Sr$_{7}$PbO$_{8}$ (strontium lead oxide) in Fm-3m, #225
functional: HSE06 hybrid DFT
computed energy gap: 3.81 eV